Simulation summary

Q: What does r2SCAN give for Cd6S5Te (P3m1) (remark: doubtful: the gap is so narrow that the bands may be inverted)?
A: The average electron effective mass is 0.13 m₀.

Task: estimate the PBEsol result for Fr2Se2S (Cmc2_1).
Answer: average electron effective mass 0.55 m₀

Q: What does r2SCAN give for Ga6AlAsSb6 (Imm2)?
A: The average electron effective mass is 0.04 m₀.

Q: What does r2SCAN give for CsCaIrH6 (F-43m)?
A: The average electron effective mass is 0.95 m₀.